Computed values

Formula & Space group & Case & Functional & Remark & Result \\
\hline
hexagonal NTa & P$\bar{6}$m2, No. 187 & Cd impurity, element-rich limits at μ$_{i}$ = μ$_{i}$(pure element) or where a vacancy formation energy reaches zero, other compounds neglected & optB86b-vdW on r²SCAN geometries & the same calculation in r2SCAN missed its lab check; a structure wasn't relaxed in its final electronic state & Q (V_Ta mechanism, equilibrium, Ta-rich, from the most stable site) 6.50 eV; equilibrium activation energy Q for diffusion via Ta vacancies in the N-rich limit, measured from its lowest-energy site 3.83 eV \\
cubic CTa & Fm$\bar{3}$m, No. 225 & Y impurity, element-rich limits at μ$_{i}$ = μ$_{i}$(pure element) or where a vacancy formation energy reaches zero, other compounds neglected & RPBE on r²SCAN geometries & the same calculation in r2SCAN missed its lab check & Q (V_Ta mechanism, equilibrium, Ta-rich, from the most stable site) 7.72 eV; equilibrium activation energy Q for diffusion via Ta vacancies in the C-rich limit, measured from its lowest-energy site 7.31 eV \\
trigonal NTa$_{2}$ & P$\bar{3}$1m, No. 162 & Zn impurity, element-rich limits at μ$_{i}$ = μ$_{i}$(pure element) or where a vacancy formation energy reaches zero, other compounds neglected & RPBE on r²SCAN geometries & the same calculation in r2SCAN missed its lab check & Q (V_Ta mechanism, equilibrium, Ta-rich, from the most stable site) 5.42 eV; equilibrium activation energy Q for diffusion via Ta vacancies in the N-rich limit, measured from its lowest-energy site 4.25 eV \\